Simulation summary

Formula & System & Functional & Height gained by the nitrogen atom after 81.39 fs [Å] \\
\hline
(110)-oriented copper with 8.4 × 10¹⁴ nitrogen atoms/cm² added to its bare surface & recoil ejection of N from the surface, one trajectory with 6.308 eV imparted along the outward normal to the topmost atom, N, held to the surface by 4 N-Cu bonds, 0.72 nm² surface cell at 0 K & r2SCAN molecular dynamics & 3.56 \\